Calculated properties

compound; symmetry; system; method; surface energy per unit area [J/m²]
Ti4CrFe2Ni; R3m; (11-20) surface, 8.5 Å film; PET-OMat-S (machine-learned potential); 2.11